{"compound": "UOBr3", "space_group": "P42/mnm", "method": "r2SCAN+rVV10", "magnitude of the U spin magnetic moment with spin-orbit coupling [μ_B]": 0.86}
{"compound": "PtCrTaO6", "space_group": "P42nm", "method": "r2SCAN+U", "magnitude of the Cr spin magnetic moment with spin-orbit coupling [μ_B]": 2.40}
{"compound": "Bi2IrO6", "space_group": "Pc", "method": "DFT (r2SCAN)", "magnitude of the Ir spin magnetic moment with spin-orbit coupling [μ_B]": 0.69}
{"compound": "Mg2Ni2Ta2O9", "space_group": "P-3c1", "method": "r2SCAN+U", "magnitude of the Ni spin magnetic moment with spin-orbit coupling [μ_B]": 1.71}
{"compound": "TaVO4", "space_group": "I41md", "method": "r2SCAN+U", "magnitude of the V spin magnetic moment with spin-orbit coupling [μ_B]": 1.54, "spin contribution to the total magnetic moment with SOC [μB per formula unit]": 2.00}
{"compound": "GdPdSb2", "space_group": "P4/nmm", "method": "DFT (r2SCAN)", "magnitude of the Gd spin magnetic moment with spin-orbit coupling [μ_B]": 7.08}
{"compound": "Li4IrO5", "space_group": "P-1", "method": "DFT (r2SCAN)", "magnitude of the Ir spin magnetic moment with spin-orbit coupling [μ_B]": 1.00}